DFT results

missing arsenic atom with 2 added hydrogen atoms near the interface of Al$_2$O$_3$ with the cation-terminated In$_{0.5}$Ga$_{0.5}$As(001) substrate, 2.0 Å into the In$_{0.5}$Ga$_{0.5}$As from interface 1, its upper cation-terminated (001) face against Al$_2$O$_3$ by TASK (remark: one site in one model; shallow levels aren't counted; includes a wider rearrangement of the stack) -> preferred charge state in the p-type limit (Fermi level at the In$_{0.5}$Ga$_{0.5}$As VBM) 1 e, stable charge q at the In$_{0.5}$Ga$_{0.5}$As conduction-band edge Fermi level position -1 e